bulk rock salt (Fm-3m) GaN; PBEsol on r2SCAN+rVV10 geometries (remark: not checked against measurements); excess energy over wurtzite bulk (P63mc) 873.2 meV per cation